Computed values

The (100) surface of Cs3Ag2Cl3Br2 in I4/mmm, #139 (t_film = 5.1 Å) was studied in DFT-PBEsol, where its specific surface energy equals 0.13 J/m².

Within optPBE-vdW, the (001) surface of Nb4CrN5 in I4/m (8.6 Å film) (remark: doubtful: it includes the strain energy of another functional's geometry) is found to have a specific surface energy of 1.39 J/m².

The (110) surface of HfPd4Zn5 in P4/mmm (6.5 Å film) was studied in DFT-r2SCAN, where its specific surface energy equals 1.40 J/m².

Within DFT-HSE06, the (110) surface of RbK2H2F in I4/mmm, #139 (t_film = 8.4 Å) is found to have a specific surface energy of 0.14 J/m².

Within DFT (LDA), the (100) surface of SrLa2Sn2 in P4/mbm, #127 (t_film = 9.0 Å) (remark: doubtful: it includes the strain energy of another functional's geometry) is found to have a specific surface energy of 0.92 J/m².

Within vdW-DF3-opt1, the (100) surface of K2HgGeSe4 in I-42m, #121 (t_film = 7.9 Å) (remark: doubtful: it includes the strain energy of another functional's geometry) is found to have a specific surface energy of 0.32 J/m².

The (11-20) surface of NaLi2LaP2 in P-3m1 (10.7 Å film) was studied in PET-OMat-S+D3(BJ) (machine-learned potential), where its specific surface energy equals 1.18 J/m².

Within r²SCAN+SOC, the (101) surface of MoPt in P4/mmm (11.3 Å film) is found to have a specific surface energy of 2.37 J/m².

The (010) surface of TiTaMo4 in Cmmm (14.3 Å film) was studied in r²SCAN+SOC (remark: doubtful: it includes the strain energy of another functional's geometry), where its specific surface energy equals 4.05 J/m².

Within HISS, the (10-10) surface of Mg3Y3Zn2Al in P-62m, #189 (t_film = 19.7 Å) (remark: doubtful: it includes the strain energy of another functional's geometry) is found to have a specific surface energy of 1.35 J/m².

Within DFT (LDA), the (11-20) surface of CuPt-ordered In0.5Ga0.5Sb (t_film = 4.5 Å) (remark: doubtful: it includes the strain energy of another functional's geometry) is found to have a specific surface energy of 0.46 J/m².

The (311) surface of VIr3 in Pm-3m (4.6 Å film) was studied in HSE12s (remark: doubtful: it includes the strain energy of another functional's geometry), where its specific surface energy equals 3.46 J/m².

Within DFT-HSE06, the (001) surface of Mn in Cmcm, #63 (t_film = 13.1 Å) (remark: doubtful: it includes the strain energy of another functional's geometry) is found to have a specific surface energy of 3.21 J/m².

The (10-10) surface of rhombohedral Ni3Se2 in R32, #155 (t_film = 6.9 Å) was studied in DFT-r2SCAN, where its specific surface energy equals 0.93 J/m².

The (110) surface of MnFe2Co3 in P4/mmm, #123 (t_film = 8.0 Å) was studied in DFT-r2SCAN, where its specific surface energy equals 2.71 J/m².

Within DFT-HSE06, the (001) surface of Ga4SiO8 in C2/m, #12 (t_film = 22.6 Å) is found to have a specific surface energy of 1.47 J/m².

Within r²SCAN+rVV10, the (110) surface of Ti4MoCo3 in P4/mmm, #123 (t_film = 8.5 Å) is found to have a specific surface energy of 2.38 J/m².

Within DFT-PBEsol, the (10-11) surface of Mn2Fe2Co in R-3m, #166 (t_film = 6.3 Å) (remark: doubtful) is found to have a specific surface energy of 3.32 J/m².

The (110) surface of Ta3Nb4 in I4/mmm, #139 (t_film = 9.3 Å) was studied in r²SCAN+SOC (remark: doubtful: it includes the strain energy of another functional's geometry), where its specific surface energy equals 2.35 J/m².

The (010) surface of Cs2Se in Fdd2 (19.2 Å film) was studied in DFT-PBEsol, where its specific surface energy equals 0.07 J/m².

Within DFT-r2SCAN, the (110) surface of Ti3CuZn2 in P4/mmm, #123 (t_film = 5.9 Å) is found to have a specific surface energy of 1.85 J/m².

The (100) surface of SrPdZnSn2 in P4/nmm, #129 (t_film = 9.1 Å) was studied in DFT-PBEsol, where its specific surface energy equals 0.86 J/m².

The (010) surface of CaLaNiCu in Amm2, #38 (t_film = 7.9 Å) was studied in MS0 (remark: doubtful: it includes the strain energy of another functional's geometry), where its specific surface energy equals 0.91 J/m².

The (100) surface of SrMn2C2 in I4/mmm (5.3 Å film) was studied in DFT-r2SCAN (remark: doubtful), where its specific surface energy equals 1.79 J/m².

Within DFT-r2SCAN, the (101) surface of TiCo5Al4 in P4/mmm, #123 (t_film = 5.6 Å) (remark: doubtful) is found to have a specific surface energy of 2.65 J/m².

Within DFT-r2SCAN, the (101) surface of alpha-TeO2 in P4_12_12, #92 (t_film = 12.2 Å) is found to have a specific surface energy of 0.37 J/m².

Within PET-OMat-S (machine-learned potential), the (010) surface of PtNi5Al6 in Cmmm, #65 (t_film = 12.3 Å) is found to have a specific surface energy of 1.54 J/m².

Within DFT-r2SCAN, the (11-20) surface of WRuB4 in P-6m2, #187 (t_film = 8.7 Å) is found to have a specific surface energy of 3.18 J/m².

The (100) surface of LaSnSe in P4/nmm, #129 (t_film = 16.7 Å) was studied in BEEF-vdW (remark: doubtful: it includes the strain energy of another functional's geometry), where its specific surface energy equals 0.86 J/m².

Within HSE12s+SOC, the (110) surface of ScZrZn2 in Fm-3m, #225 (t_film = 4.7 Å) (remark: doubtful: it includes the strain energy of another functional's geometry) is found to have a specific surface energy of 1.43 J/m².

The (110) surface of BaCa3Se4 in P4/mmm (6.1 Å film) was studied in DFT-PBEsol, where its specific surface energy equals 0.34 J/m².

The (11-20) surface of VCo2Si3 in R3m (7.5 Å film) was studied in DFT-PBEsol, where its specific surface energy equals 2.34 J/m².